NiCuAl (Imma), at 3 GPa
functional: HSE06 hybrid DFT
remark: doubtful: the k-mesh, or the interpolation on it, may be too coarse
density of states N(E) averaged over approximately E_F ± 0.2 eV: 0.376 states/eV per atom

Cs2KVBr6 (Fm-3m), spins ferromagnetic
functional: sX-LDA
net magnetization: 0.2 Bohr magnetons per atom

Sc2Ti2CdSb (I4mm)
functional: r2SCAN meta-GGA
formation energy per atom: -0.4 eV/atom

AlSbO4 (Cmcm)
functional: HSE06 hybrid DFT
formation energy per atom: -1.9 eV/atom

PtSnNbTe6 (R3)
functional: optB88-vdW
average volume per atom: 31 Å³ per atom

Cu2YO4 (I4_1/a), under biaxial strain of +3% in the (001) plane
functional: DFT (PBEsol)
average volume per atom: 11 Å³ per atom

lithium tetrachlorogallate (I-4), under an applied pressure of 0.5 GPa
functional: HSE06 hybrid DFT
calculated min. direct gap: 6.376 eV

C10H6Tl2F4N4 (C2/m), under an applied pressure of 3 GPa
functional: r2SCAN+D3(BJ)
average volume per atom: 11 Å³ per atom

Mo13Nb3 (Amm2), under an applied pressure of 10 GPa
functional: HISS
calculated bandgap energy: 0.0 eV

CuW2Ta (Fm-3m)
functional: PET-MAD-S 1.6 (machine-learned potential)
average volume per atom: 15 Å³ per atom

Fe2Pd9Bi (I4/mmm), at 7.5 GPa
functional: DFT (PBEsol)
remark: not the ground state
density of states N(E) averaged over approximately E_F ± 0.4 eV: 0.884 states/eV per atom
spin polarisation of the electronic states near the Fermi level: -46.03 %
highest spin magnetic moment among all atomic sites: 3.343 μB

Sn2Cd2PSb3 (C2), under biaxial strain of -1.2% in the (001) plane
functional: MACE-MPA-0+D3(BJ) (machine-learned potential)
average volume per atom: 31 Å³ per atom